First-principles data

compound & space group & case & functional & remark & result \\
\hline
Ca-for-Al substitution at the (21$\bar{3}$0) 180° domain wall of wurtzite-structure AlN & - & IDB* with kinks 2.5 u.c. apart, migration step = shift of the existing kinks, q = -1, A$_{wall}$ = 82 Å² per defect & LDA on r²SCAN+rVV10 geometries & not checked against measurements; uncorrected for its images' field, which can attract the wall & binding energy between defect and domain wall, E$_b$ > 0 for attraction 0.152 eV; absolute difference in defect energy between the two domains 0.000 eV \\
the reaction Al(Me-amd)(C2H5)2* → Al(Me-amd)(C2H5)* + C2H5* on Al/Ir-terminated IrAl(110) & - & Me-amd: N,N'-dimethylacetamidinate & rev-vdW-DF2 & this method missed its lab check & E$_{TS}$ − E$_{IS}$, with the adsorbed reactant as initial state 0.01 eV; E$_{TS}$ relative to the gas-phase reactant -2.13 eV \\
Sn$_3$Pd & Cmce & r2SCAN-relaxed structure, b < c < a & r2SCAN meta-GGA & - & mean Fermi velocity v$_F$ 7.46 ×10⁵ m/s \\
Ir(111) with one fcc-bound O atom per four top-layer Ir atoms (2×2 periodicity) & - & C atom (in C4F5; bonded to F and 2 C, and to Ir of the surface; one of 2 alike) of reacted hexafluorobutadiene (split into F (on Ir) and C4F5 (on Ir and O)), adsorbate coverage of 0.98 per nm² & RPBE ΔSCF on r²SCAN+rVV10 geometries & its lab check passed, but had no case like this; other products may be lower & binding energy E$_b$ of the carbon 1s level with respect to the Fermi energy after calibration to one experimental line 285.62 eV \\
Pt(111) surface with adsorbed Pt(acac)2 & - & acac: acetylacetonate & rev-vdW-DF2 & this method missed its lab check on binding energies & G$_{ads}$ (harmonic), 10 Pa, 200 °C -0.85 eV; G$_{ads}$ (harmonic), 10 Pa, 300 °C -0.51 eV; G$_{ads}$ (harmonic), 10 Pa, 400 °C -0.17 eV \\
SiC & P6$_3$mc & stacking fault denoted (3,2) in Zhdanov's notation, lying in the (0001) plane, polytype 4H (Ramsdell), Zhdanov stacking sequence running towards the Si face & r2SCAN meta-GGA & not checked against measurements & fault energy per unit area -1.8 mJ/m² \\
polar dissociation of gaseous SiH$_3$(NC$_4$H$_8$) under electron impact (negative ion: SiH$_3$⁻, positive ion: rearranged NC$_4$H$_8$⁺) & - & ligand: pyrrolidino & r²SCAN-D4//ωB97X-D3(BJ) & not checked against measurements & thermochemical onset at 0 K 7.52 eV \\
shorted Al$_{0.67}$Sc$_{0.33}$N thin-film capacitor (wurtzite structure, (0001) orientation) with ZrB$_2$(0001) electrodes terminated by boron & - & abrupt-interface single-domain slab with 8 cation planes, minority cations forming ordered zigzag chains, film lattice imposed in plane on AlB$_2$-type ZrB$_2$ & PBEsol on r²SCAN+rVV10 geometries & not checked against measurements & internal electric field along the film normal (positive along the polarization) 5.9 MV/cm \\